- Sc2Ni2Si (space group Immm, no. 71): vdW-DF2 enthalpy of formation -0.64 eV per atom
- CsRbAu2O4 (space group Amm2): r2SCAN static dielectric constant 6.2
- B2NP (space group P-4m2, no. 115): PBEsol lowest Γ-point phonon frequency excluding acoustic modes (imaginary reported as negative) 400.6 1/cm, mean κ_lat (T = 300 K) 120.6 W/(m·K), lattice contribution to the thermal conductivity normal to the c axis at 300 K 122.5 W/(m·K), phonon thermal conductivity along the c-axis at 300 K 116.7 W/(m·K), mean κ_lat of the monoisotopic crystal at T = 300 K 127.7 W/(m·K)
- CrRh (space group Pmma, no. 51), at 2 GPa: r2SCAN+rVV10 cell volume per atom 12.4 Å^3/atom